Simulation summary

Formula; Space group; Functional; Result
MnCo2AgN (manganese cobalt silver nitride); P4/mmm; r²SCAN; "theoretical density 8.399 g cm⁻³; mean nearest-neighbour distance 2.088 Å; a-axis length 3.829 Å; unit-cell parameter c 3.974 Å; mean bond length between the Ag site and its 12 nearest neighbours 2.742 Å"
Ba2SbZnN; P4/mmm; PBEsol; "theoretical density 5.771 g cm⁻³; mean nearest-neighbour distance 2.712 Å; a-axis length 5.539 Å; unit-cell parameter c 4.463 Å; mean bond length between the Sb site and its 2 nearest neighbours 2.231 Å"
NaLi2Bi intermetallic; Immm; HSE06; "theoretical density 4.877 g cm⁻³; mean nearest-neighbour distance 3.006 Å; a-axis length 4.919 Å; b-axis length 4.925 Å; unit-cell parameter c 6.911 Å; mean bond length between the Na site and its 12 nearest neighbours 3.161 Å"
V4Hf2CN5; P3m1; r²SCAN; "theoretical density 9.144 g cm⁻³; mean nearest-neighbour distance 2.104 Å; a-axis length 3.038 Å; unit-cell parameter c 14.60 Å; mean bond length between the V site and its 6 nearest neighbours 2.095 Å"
ScSbS2; C2/c; r²SCAN; "theoretical density 4.022 g cm⁻³; mean nearest-neighbour distance 2.577 Å; a-axis length 16.57 Å; b-axis length 3.627 Å; unit-cell parameter c 6.397 Å; lattice angle β of the conventional cell 97.43 deg"
NaNbS3 (sodium niobium sulfide); R-3; r²SCAN; "theoretical density 3.090 g cm⁻³; mean nearest-neighbour distance 2.431 Å; a-axis length 6.441 Å; unit-cell parameter c 19.03 Å; average distance from the S site to its first coordination shell 2.338 Å"
MnFePt2Ni8 intermetallic; C2/m; r²SCAN; "theoretical density 11.38 g cm⁻³; mean nearest-neighbour distance 2.495 Å; a-axis length 7.272 Å; b-axis length 7.297 Å; unit-cell parameter c 5.639 Å; lattice angle β of the conventional cell 108.8 deg"
AuCd2GaTe4 (gold cadmium gallium telluride); I-42m; HSE06; "theoretical density 6.375 g cm⁻³; mean nearest-neighbour distance 2.710 Å; a-axis length 6.405 Å; unit-cell parameter c 12.72 Å; mean bond length between the Au site and its 4 nearest neighbours 2.767 Å"
Sr2ZnAl6 intermetallic; C2/m; r²SCAN; "theoretical density 3.436 g cm⁻³; mean nearest-neighbour distance 2.800 Å; a-axis length 10.22 Å; b-axis length 6.040 Å; unit-cell parameter c 6.465 Å; lattice angle β of the conventional cell 103.0 deg"
YAg2Al; P63/mmc; r²SCAN; "theoretical density 6.740 g cm⁻³; mean nearest-neighbour distance 2.809 Å; a-axis length 4.558 Å; unit-cell parameter c 9.082 Å; mean bond length between the Ag site and its 11 nearest neighbours 2.953 Å"
Sc2TaNbO8; P2; r²SCAN; "theoretical density 5.846 g cm⁻³; mean nearest-neighbour distance 1.947 Å; a-axis length 4.814 Å; b-axis length 5.689 Å; unit-cell parameter c 5.103 Å; lattice angle β of the conventional cell 91.26 deg"
Sc2Si (scandium silicide); P4/nmm; r²SCAN; "theoretical density 3.219 g cm⁻³; mean nearest-neighbour distance 2.808 Å; a-axis length 4.054 Å; unit-cell parameter c 7.407 Å; average distance from the Sc site to its first coordination shell 2.875 Å"